Calculated properties

DFT-r2SCAN run on lead scandium niobium oxide Pb2ScNbO6 (C2/m, No. 12) finished: calculated density = 8.036 g/cm^3, average nearest-neighbor distance = 2.128 angstrom, lattice constant a = 9.900 angstrom, b-axis length = 5.743 angstrom, cell parameter along the c axis = 5.787 angstrom, ∠(a, c) of the conventional cell = 125.5 deg
DFT-r2SCAN run on zirconium niobium antimonide Zr2NbSb (P4/mmm, No. 123) finished: calculated density = 7.804 g/cm^3, average nearest-neighbor distance = 3.028 angstrom, lattice constant a = 3.669 angstrom, cell parameter along the c axis = 6.278 angstrom, average distance from the Zr site to its 10 nearest neighbors = 3.053 angstrom
DFT-HSE06 run on Sn6SSeTe4 (Cm) finished: calculated density = 5.990 g/cm^3, average nearest-neighbor distance = 2.927 angstrom, lattice constant a = 19.54 angstrom, b-axis length = 4.375 angstrom, cell parameter along the c axis = 8.988 angstrom, ∠(a, c) of the conventional cell = 105.8 deg
DFT-HSE06 run on Rb3NbSe3Te (Cm), Cm order with 53% unlike pairs finished: calculated density = 3.843 g/cm^3, average nearest-neighbor distance = 2.832 angstrom
DFT-r2SCAN run on YNi4Cd (F-43m), +0.5% biaxial strain in the (001) plane finished: calculated density = 8.510 g/cm^3, average nearest-neighbor distance = 2.587 angstrom, smallest first-neighbour distance of yttrium = 2.885 angstrom, largest Y–ligand distance in the first coordination shell = 3.023 angstrom, lattice strain perpendicular to the (001) planes = -0.497 %
DFT-r2SCAN run on Hf-Ir compound Hf2Ir (I4/mcm, No. 140) finished: calculated density = 15.40 g/cm^3, average nearest-neighbor distance = 2.770 angstrom, lattice constant a = 6.424 angstrom, cell parameter along the c axis = 5.740 angstrom, average distance from the Hf site to its 15 nearest neighbors = 3.242 angstrom
DFT-PBEsol run on Co6PdRu (Pmm2) finished: calculated density = 10.20 g/cm^3, average nearest-neighbor distance = 2.444 angstrom, lattice constant a = 2.539 angstrom, b-axis length = 8.057 angstrom, cell parameter along the c axis = 4.468 angstrom, average distance from the Ru site to its 12 nearest neighbors = 2.564 angstrom
DFT-r2SCAN run on Cd2Zn2Hg2S3Se3 (P1), P1 order with 56% unlike pairs finished: calculated density = 5.980 g/cm^3, average nearest-neighbor distance = 2.468 angstrom, lattice constant a = 8.273 angstrom, b-axis length = 8.309 angstrom, cell parameter along the c axis = 9.283 angstrom
DFT-PBEsol run on scandium lanthanum aluminum oxide ScLaAl2O6 (P-3m1, No. 164) finished: calculated density = 4.707 g/cm^3, average nearest-neighbor distance = 1.932 angstrom, lattice constant a = 3.446 angstrom, cell parameter along the c axis = 11.45 angstrom, average distance from the La site to its 6 nearest neighbors = 2.336 angstrom
DFT-PBEsol run on CeZnMg (P63/mmc) finished: calculated density = 5.981 g/cm^3, average nearest-neighbor distance = 2.908 angstrom, lattice constant a = 4.935 angstrom, cell parameter along the c axis = 6.051 angstrom, average distance from the Mg site to its 3 nearest neighbors = 2.849 angstrom
r²SCAN+rVV10 run on scandium lead selenide ScPbSe3 (Cmc2_1, No. 36) finished: calculated density = 6.045 g/cm^3, average nearest-neighbor distance = 2.716 angstrom, lattice constant a = 3.979 angstrom, b-axis length = 19.37 angstrom, cell parameter along the c axis = 6.970 angstrom, average distance from the Pb site to its 3 nearest neighbors = 2.767 angstrom
rVV10 run on C6H12N4O8Ge (P-1, No. 2) finished: calculated density = 1.833 g/cm^3, average nearest-neighbor distance = 1.176 angstrom, b-axis length = 7.348 angstrom, cell parameter along the c axis = 12.40 angstrom, average distance from the Ge site to its 4 nearest neighbors = 1.984 angstrom